Simulation summary

With PBEsol, we obtain for TiHfPtSe6 (P312) a calculated direct gap Eg,dir of 0.556 eV. Calculations on LuNaSSe (R-3m) with r2SCANh yield a calculated direct gap Eg,dir of 3.688 eV. With PBEsol, we obtain for RbZnSb (rubidium zinc antimonide) (#187) a compression modulus of 28 GPa. Calculations on MgScCu2 intermetallic (#194) (with the lattice vectors of MgLaCu2) with HSE06 yield a calculated energy gap of 0.00 eV.